At the r2SCAN+rVV10 level, a (001)-oriented surface of Ag2CdSnSe2S2 in C2 (remark: on (001), S next to Ag and Cd, H to Se) shows a barrier to splitting adsorbed H2S in the try's functional of 0.07 eV, a transition-state energy for splitting H2S in the try's functional of -0.78 eV and an energy of H2S's fragments side by side in the try's functional of -1.03 eV.
At the r2SCAN+rVV10 level, a (110)-oriented surface of TlIn7P8 in F-43m (remark: on the InP side of (110), S next to In, H to P) shows a barrier to splitting adsorbed H2S in the try's functional of 0.20 eV, a transition-state energy for splitting H2S in the try's functional of -0.68 eV and an energy of H2S's fragments side by side in the try's functional of -0.90 eV.